[r²SCAN] ordered Na0.125Li0.875O in Imm2: harmonic mean of the directional hole effective masses = 3.450 m_e, LiO–NaO mixing energy (P42/mnm endmembers as reference) = 14.16 meV per atom
[MVS] Pb7Se6Te in C2/m: harmonic mean of the directional hole effective masses = 0.135 m_e
[r²SCAN] HgCsFCl2 in P21/m (remark: doubtful): harmonic mean of the directional hole effective masses = 3.298 m_e
[r²SCAN] Cs4OBr2 in I4/mmm (remark: doubtful): harmonic mean of the directional hole effective masses = 1.026 m_e
[GGA-PBEsol] Ga2Al2TeSe5 in P1: harmonic mean of the directional hole effective masses = 0.323 m_e, GaAlTe3–GaAlSe3 mixing energy (Cc endmembers as reference) = 10.36 meV per atom
[GGA-PBEsol] InAgMgS3 in Cm (remark: doubtful): harmonic mean of the directional hole effective masses = 1.000 m_e
[GGA-PBEsol] AgLi2FrS2 in C2/m: harmonic mean of the directional hole effective masses = 1.590 m_e, arithmetic mean of the Voigt and Reuss shear moduli = 5.50 GPa, isotropic Young's modulus in the Voigt–Reuss–Hill (VRH) scheme = 14.00 GPa, ω_max(Γ) of the simulation cell = 613.6 cm-1, median of the optical transition energies = 5.352 eV, isotropic Poisson ratio (VRH) = 0.274
[r²SCAN+D3(BJ)] Sb6SeTe8 in C2/m, nanosheet, 1L nanosheet: harmonic mean of the directional hole effective masses = 0.233 m_e